{"formula": "MnNaO6Si2 pyroxene", "xc": "PBE+U", "formation energy [eV/atom]": -2.79}
{"formula": "ordered NiGe0.25Si0.75", "sg": "#146", "xc": "revTPSS", "volume [Å³/atom]": 11.5}